Pb3Si3N8 (space group P-6, no. 174) by GLLB-SC => electron effective mass m* 0.32 m₀
N (space group C2/c, no. 15), at 2 GPa by HSE06+D3 => electron effective mass m* 1.49 m₀
Nb3VO10 (space group Pm) by r2SCAN meta-GGA => electron effective mass m* 2.27 m₀
C4H16Cl6N2Pt (space group Immm, no. 71), -0.8% uniaxial strain along [100] by HSE06+D3(BJ) (remark: doubtful) => electron effective mass m* 1.46 m₀